DFT results

optB88-vdW//rev-vdW-DF2 run on reaction Al(N(CH3)2)2Cl* → Al(N(CH3)2)Cl* + N(CH3)2* on Al/Cu-terminated η2-CuAl(001) (axes b < c < a) (remark: the same calculation in rev-vdW-DF2 missed its lab check; the barrier may be too low, as DFT didn't follow the whole path) finished: transition-state energy relative to the adsorbed reactant = 1.15 eV, apparent activation barrier, referenced to the gas-phase reactant = -2.25 eV
optB88-vdW//rev-vdW-DF2 run on RhH(PF₃)₄(a) → RhH(PF₃)₃(a) + PF₃(a) on Rh(111) precovered with 5.7 × 10¹⁴ NH/cm², simulation cell of 1.57 nm² in the surface plane (remark: the same calculation in rev-vdW-DF2 missed its lab check on clean surfaces' barriers; an adsorbed state may be short-lived) finished: transition-state energy relative to the adsorbed reactant = 0.14 eV
rev-vdW-DF2 run on SiH₃N(CH₃)₂* → N(CH₃)₂* + SiH₃* on the Co/Si-terminated CoSi(100) surface with 0.6 iPr-dad nm⁻² preadsorbed, 1.56 nm² cell, iPr-dad: 1,4-diisopropyl-1,4-diazabutadiene (remark: this method missed its lab check on clean surfaces' barriers; it may split as it lands; only an estimate, as no saddle converged) finished: transition-state energy relative to the adsorbed reactant = 1.13 eV
RPBE//rev-vdW-DF2 run on reaction dmap* → CH3N(CH2)CH2CH(CH3)O* + H* on Al/Cu-terminated θ-CuAl2(101), dmap: 1-dimethylamino-2-propoxide finished: transition-state energy relative to the adsorbed reactant = 1.87 eV
r2SCAN+rVV10//rev-vdW-DF2 run on Al(CH₃)Cl* splitting into AlCl* and CH₃* on the (110) facet of D0₂₃-ZrAl₃, Al-terminated (remark: the same calculation in rev-vdW-DF2 missed its lab check; the top lies below the separated reactants or products) finished: transition-state energy relative to the adsorbed reactant = 0.40 eV
r2SCAN+rVV10//rev-vdW-DF2 run on the reaction Ir(acac)(CO)2* → Ir(CO)2* + acac* on Ir(211) precovered with 7.7 NH per nm², 1.82 nm² cell, acac: acetylacetonate (remark: the same calculation in rev-vdW-DF2 missed its lab check on clean surfaces' barriers; it may split as it lands) finished: transition-state energy relative to the adsorbed reactant = 0.38 eV
r2SCAN+rVV10//rev-vdW-DF2 run on the reaction Ni(CH3N(CH3)CH2CHN(CH3)CH3)Cl2* → NiCl2* + CH3N(CH3)CH2CHN(CH3)CH3* on Ni/Si-terminated NiSi(010) (axes b < a < c) (remark: the same calculation in rev-vdW-DF2 missed its lab check; further bonds break past the saddle) finished: transition-state energy relative to the adsorbed reactant = 0.17 eV
RPBE//rev-vdW-DF2 run on reaction Zr(CH3O)(MeCp)(CH3)* → Zr(MeCp)(CH3)* + CH3O* on Si-terminated ZrSi2(021) (axes c < a < b) finished: transition-state energy relative to the adsorbed reactant = 0.49 eV
rev-vdW-DF2 run on CH₃CH₂OH* dissociation to CH₃CH₂O* + H* on CH₂CHCH₂/Ru(0001) with 2.9 CH₂CHCH₂ species/nm², simulation cell of 1.02 nm² in the surface plane (remark: this method missed its lab check on clean surfaces' barriers) finished: transition-state energy relative to the adsorbed reactant = 0.50 eV, transition-state energy relative to the separately adsorbed products = 1.25 eV
r2SCAN+rVV10//rev-vdW-DF2 run on reaction Ni(acac)2* → Ni(CH3C(O)CC(CH3)O)(acac)* + H* on Al/Ni-terminated NiAl(110) precovered with 1.8 CH3CH(CH2)CH3 per nm², 1.64 nm² cell, acac: acetylacetonate (remark: the same calculation in rev-vdW-DF2 missed its lab check on clean surfaces' barriers) finished: transition-state energy relative to the adsorbed reactant = 2.25 eV, change in apparent activation energy relative to the clean surface, both measured from the gas phase = -0.04 eV
r2SCAN+rVV10//rev-vdW-DF2 run on the reaction Mo(CH2CHCHCH2)3* → Mo(CH2CHCHCH2)2(CH2CHCCH2)* + H* on Mo(110) precovered with 9.1 CO per nm², 1.75 nm² cell (remark: the same calculation in rev-vdW-DF2 missed its lab check on clean surfaces' barriers; the program warned about an electronic state; includes a transfer of charge that depends on the cell, and is probably overstated) finished: transition-state energy relative to the adsorbed reactant = 0.94 eV
optB88-vdW//rev-vdW-DF2 run on the reaction CH3N(CH3)CH(O)CHN(CH3)CH3* → CH3N(CH2)CHCH(O)N(CH3)CH3* + H* on Co(0001) (remark: the same calculation in rev-vdW-DF2 missed its lab check) finished: transition-state energy relative to the adsorbed reactant = 0.87 eV